formula & space group & system & functional & remark & result \\
\hline
4H-silicon carbide & P6_3mc, No. 186 & (F_C + F_i) complex, C_k site, net magnetic moment 1 μB when the charge is +1 and 0 μB when it is 0 & HISS & such barriers missed their lab check, and real ones can be far lower & classical barrier to electron trapping by the defect in charge state +1, from configuration-coordinate curves 0.15 eV; Marcus barrier for electron capture in charge state +1 0.13 eV \\
monoclinic hafnium oxide & - & (Sr_Hf + Li_i) complex, spin-polarized, total moment 1 μB at charge state 0 and 0 μB at charge state -1, not the lowest-energy structure but a metastable one at charge state -1 & HISS & one charge is never the lowest (negative U); such barriers missed their lab check, and real ones can be far lower & classical barrier to electron trapping by the defect in charge state 0, from configuration-coordinate curves 1.45 eV; Marcus barrier for electron capture in charge state 0 1.91 eV \\
wurtzite GaN & P63mc & As on N's site next to As on N's site, net spin 0 μB at charge +2 and 1 μB at charge +1 & DD-r²SCAN & such barriers missed their lab check, and real ones can be far lower & classical barrier to electron trapping by the defect in charge state +2, from configuration-coordinate curves 0.66 eV; Marcus barrier for electron capture in charge state +2 0.62 eV; classical barrier for hole capture at charge state +1 (configuration-coordinate diagram) 0.09 eV; Marcus barrier for hole capture in charge state +1 0.03 eV \\
zinc selenide & - & P_Se, total magnetic moment 1 μB for q = 0 and 0 μB for q = -1 & r2SCAN meta-GGA & depends on the cell's size; from an extrapolated curve; such barriers missed their lab check, and real ones can be far lower & classical barrier for hole capture at charge state -1 (configuration-coordinate diagram) 0.03 eV \\